According to rev-vdW-DF2, TiCl₄ adsorbed on the Ru(0001)(2×2)-O surface with O in hcp hollows at 1/4 ML (coverage 0.99 per nm², intact) (remark: not checked against measurements; partly dissociated, with a bond stretched by over 18%; at best metastable, as a reacted form is lower in r2SCAN+rVV10; a bond of the surface opens) has an adsorption energy (negative if bound) of -2.47 eV.

At the optB88-vdW//r2SCAN+rVV10 level, the reaction Mo(MeCp)(CO)2(NO) → MoC8H7NO3* (in which the surface's Si-Si bond parts; Mo(MeCp)(CO)2(NO) = dicarbonyl(methylcyclopentadienyl)(nitrosyl)molybdenum) on Si(100)-(2×1), with one H on each dimer atom (1.18 nm² cell) (remark: r2SCAN+rVV10 missed its lab check on barriers; a higher saddle may lie on the way) shows an activation barrier (from the adsorbed state) of 2.44 eV and a transition-state energy (relative to the separated reactants) of 1.71 eV.

At the LAK on r2SCAN geometries level, an O atom (bonded to 1 In, 1 Ga and 1 Zn; 2.83 Å from the defect) (the lower in coupling of 2 such) at an O vacancy holding two H (charge 0; as two H on metals; the missing O was bonded to 3 In and 1 Ga; nearest metals Ga at 1.9 Å, In at 2.3 Å, In at 2.4 Å, In at 2.8 Å and In at 3.6 Å) in amorphous InGaZnO₄ with a low mass density of 5.53 g cm⁻³ (remark: such values missed their lab check; a learned potential made the glass; includes a lasting rearrangement of the glass; the sign means little, as η is near 1) shows a quadrupole coupling C_Q of ¹⁷O of -4.55 MHz.

At the r2SCAN+rVV10//rev-vdW-DF2 level, Al-to-Ti transfer of CH₃CH(CH₂)CH₃ on Al-terminated Al₃Ti(110) (Al(CH₃CH(CH₂)CH₃)3Br* + TiBr₃* → Al(CH₃CH(CH₂)CH₃)2Br* + Ti(CH₃CH(CH₂)CH₃)Br₃*) (remark: the same calculation in rev-vdW-DF2 missed its lab check; may include the slab's own magnetism; the program warned about an electronic state) shows an activation barrier from the separately adsorbed reactants of 0.70 eV.

According to r2SCAN+rVV10, HfCp2Me2 adsorbed on bare Cu2O(111) (coverage 0.81 per nm², reacted: split into HfC11H13 (on Cu and O) and CH3 (on Cu), 1 Hf-C bond opened) (remark: not checked against measurements; the surface is metastable, as it has a lower form; other products may be lower) has a reactive adsorption energy from the gas (negative if exothermic) of -2.98 eV.

According to RPBE//rev-vdW-DF2, the (101) surface of NbAl3 (I4/mmm) (outer planes as cut: Al/Nb/Al/Al at depths of 0.0/0.9/1.8/2.6 Å, axes: 3.8 × 3.8 × 8.6 Å) (remark: not checked against measurements) has a surface energy (at mid-range chemical potentials) of 2.23 J/m2.

According to rev-vdW-DF2, PH3 adsorbed on Ni-terminated δ-Ni2Si(100) (axes b < a < c) has a zero-point energy change on adsorption of 0.09 eV, a net Bader charge on the adsorbate of 0.15 e, a work function change on adsorption (one adsorbate per 1.05 nm²) of -0.60 eV and a highest harmonic wavenumber of the adsorbate of 2335 cm-1.

At the ωB97M-V//r2SCAN+rVV10 level, the reaction Hf* + CO(g) → Hf(CO)* at a top Hf atom (originally bonded to 6 F) on HfF₄(100) (1.52 nm² cell) (remark: not checked against measurements) shows a reaction energy of the ligand's uptake of -0.49 eV.

According to PBEsol on HSE06 geometries, a defect pair of a C self-interstitial and an interstitial O atom in 4H-SiC (4H polytype, charge +1, spin 1/2, about Cs symmetry, nucleus: Si with 4 C at 1.86 to 1.88 Å, 2.76 Å from the atom with the most spin, mean of 2 alike) has a net spin on the atom (in its Voronoi cell) of 0.038 electrons.

According to HSE, a Bi dopant on a W site in tungstenite (WS₂) (P6₃/mmc) (remark: not converged with the cell's size; a charge may not be stable; a lower state may be missing; this method missed its lab check on levels) has a zero phonon line (hole capture at charge -2) of 1.30 eV, a relaxation energy (hole capture at charge -2) of 0.07 eV, an emission peak if radiative (hole capture at charge -2) of 1.24 eV and an emission width at 300 K (hole capture at charge -2) of 0.14 eV.

According to r2SCAN+rVV10, the reaction O-H* + AlCl3 → O-AlCl2* + HCl (first ligand exchange) on non-crystalline SiO₂ with 4.1 surface OH per nm² (1.45 nm² cell) (remark: one patch of a glass that a learned potential made) has a H-Cl distance at the transition state (a bond that the reaction forms) of 1.50 Å, a Al-O distance at the transition state (a bond that the reaction forms) of 1.80 Å, a O-H distance at the transition state (a bond that the reaction breaks) of 1.27 Å, a Al-Cl distance at the transition state (a bond that the reaction breaks) of 2.40 Å and a lower bound on the transition state's imaginary frequency of 305 cm-1.

According to HISS, a substitutional H on an O site in amorphous indium zinc oxide (In/Zn = 1/5) (mean over sites) (remark: a learned potential made the glass; not checked against measurements) has a lowest single-hop barrier (charge +1, H moves among the metals) of 1.29 eV.

At the rev-vdW-DF2 with spin-orbit coupling level, a van der Waals stack of two oppositely oriented SnS₂ monolayers in the AbC AcB arrangement (under a vertical pressure of 2 GPa, sites lettered from the bottom, anions in capitals) (remark: not checked against measurements) shows a valence band maximum relative to the vacuum above (at 0.41 of the way from Γ to K) of -6.783 eV, a share of the valence band maximum on layer 1 from the bottom of 50 %, a share of the valence band maximum on layer 2 from the bottom of 50 %, a conduction band minimum relative to the vacuum above (at M) of -5.522 eV, a share of the conduction band minimum on layer 1 from the bottom of 30 % and a share of the conduction band minimum on layer 2 from the bottom of 70 %.

According to HSE06 + Boltzmann transport with a constant mean free path, D022 NbNi₃ (r2SCAN structure) (remark: the same calculation in r2SCAN missed its lab check) has an ordinary weak-field Hall coefficient at 295 K (negative if electron-like) (field along a) of 1.16 ×10⁻¹⁰ m³/C, an ordinary weak-field Hall coefficient at 295 K (negative if electron-like) (field along c) of 0.589 ×10⁻¹⁰ m³/C and an ordinary weak-field Hall coefficient at 295 K (negative if electron-like) (averaged over directions) of 0.970 ×10⁻¹⁰ m³/C.

According to harmonic transition-state theory on optB88-vdW//rev-vdW-DF2, CH₃NH* → CH₂NH* + H* on Mo(110) (remark: the same calculation in rev-vdW-DF2 missed its lab check on barriers) has a log10 of the forward rate constant in s⁻¹ (200 °C) of 6.3, a log10 of the forward rate constant in s⁻¹ (300 °C) of 7.5, a log10 of the forward rate constant in s⁻¹ (400 °C) of 8.3 and a log10 of the backward rate constant in s⁻¹ (300 °C, per site at unit coverages) of 2.4.

According to r2SCAN ΔSCF on r2SCAN+rVV10 geometries, a surface Mg atom (bonded to 5 O, and to N of the adsorbate; 0.1 Å above the adsorbate-free surface's top heavy atom) beside intact adsorbed SiMe3(NMe2) on bare, unpassivated (100) MgO (coverage 0.71 per nm²) (remark: its lab check passed, but had no case like this; its calibration, in a metal, may not carry over) has a core-level Mg 2p3/2 binding energy (from the vacuum level of the adsorbate-free surface, calibrated to one measured line) of 53.65 eV.